First-principles data

GGA-PBEsol run on InGa4As5 (space group I-4) (remark: doubtful: the gap is so narrow that the bands may be inverted) finished: effective mass of electrons = 0.01 m₀
GGA-PBEsol run on Ba₂I₆NaTl (space group R3, No. 146) (remark: doubtful) finished: effective mass of electrons = 1.00 m₀
GGA-PBEsol run on LiPbIrH6 (space group F-43m) finished: effective mass of electrons = 0.46 m₀
r2SCAN meta-GGA run on Ca₅Se₄Te (space group Immm, No. 71) (remark: doubtful) finished: effective mass of electrons = 0.40 m₀
HSE06 hybrid DFT run on PbHg2S3 (space group Cc) (remark: doubtful: it relaxed to a cell whose proportions differ from the given one's by over 8%) finished: effective mass of electrons = 0.49 m₀
r2SCAN meta-GGA run on AlInTe₂ (space group C2/m, No. 12) finished: effective mass of electrons = 0.34 m₀
GLLB-SC run on Ba₂PdSe (space group R3̄m, No. 166) (remark: doubtful) finished: effective mass of electrons = 0.37 m₀
HSE06 hybrid DFT run on Al₂As₃In₆P₅ (space group Cm, No. 8) finished: effective mass of electrons = 0.09 m₀
r2SCAN+D3(BJ) run on BaBr₄Sr₃Te₂ (space group Pm, No. 6) (remark: doubtful) finished: effective mass of electrons = 0.61 m₀
GLLB-SC run on SrMg2SbBi (space group P3m1) finished: effective mass of electrons = 0.32 m₀
GGA-PBEsol run on GaAl6P7 (space group R3m) finished: effective mass of electrons = 0.33 m₀
GGA-PBEsol run on SiCO2Cl (space group C2/m) (remark: doubtful) finished: effective mass of electrons = 7.31 m₀
r2SCAN meta-GGA run on CdSeTe₃Zn₃ (space group R3m, No. 160) finished: effective mass of electrons = 0.11 m₀
r2SCAN meta-GGA run on As₂CaO₆ (space group C2/m, No. 12) finished: effective mass of electrons = 0.52 m₀
GGA-PBEsol run on Cs₆OTe₂ (space group P3̄m1, No. 164) finished: effective mass of electrons = 0.29 m₀
GGA-PBEsol run on Cd3Mg3S4Se2 (space group P3m1) finished: effective mass of electrons = 0.17 m₀
DFT-LDA run on CdIn2SeTe3 (space group P1) finished: effective mass of electrons = 0.07 m₀
WC run on Bi₂CaO₆Sn (space group R3, No. 146) finished: effective mass of electrons = 1.01 m₀
r2SCAN meta-GGA run on Al₂In₃P₅ (space group Imm2, No. 44) (remark: doubtful) finished: effective mass of electrons = 0.36 m₀
GGA-PBEsol run on In4AsP3 (space group Cm) finished: effective mass of electrons = 0.03 m₀
GGA-PBEsol run on Pb2SSe (space group P-4m2) (remark: doubtful) finished: effective mass of electrons = 0.49 m₀
HISS+SOC run on O₈P₂SrTi (space group P3̄, No. 147) finished: effective mass of electrons = 2.13 m₀
r2SCAN meta-GGA run on Ba₄Br₅P (space group Immm, No. 71) finished: effective mass of electrons = 0.53 m₀
SOGGA run on Ag₂MgS₄Sn (space group P4̄2m, No. 111) finished: effective mass of electrons = 0.12 m₀
r2SCAN+D3(BJ)-ATM run on AlNbO4 (space group Pnc2) (remark: doubtful) finished: effective mass of electrons = 3.19 m₀
GGA-PBEsol run on CsPbSb (space group R3m, No. 160) (remark: doubtful) finished: effective mass of electrons = 0.21 m₀
r2SCAN meta-GGA run on BCK (space group P6₃/mmc, No. 194) finished: effective mass of electrons = 0.30 m₀
PBEsol+D3(BJ) run on BeLiP (space group R3̄m, No. 166) finished: effective mass of electrons = 0.32 m₀
GGA-PBEsol run on S₄SeZn₅ (space group R3m, No. 160) finished: effective mass of electrons = 0.15 m₀
MN15-L run on Al₂AsInP₂ (space group Imm2, No. 44) finished: effective mass of electrons = 0.33 m₀
OFR2 run on Ag₂S₄TiZn (space group I4̄, No. 82) finished: effective mass of electrons = 0.84 m₀
vdW-DF2 run on AgCdH₆Ir (space group F4̄3m, No. 216) finished: effective mass of electrons = 1.36 m₀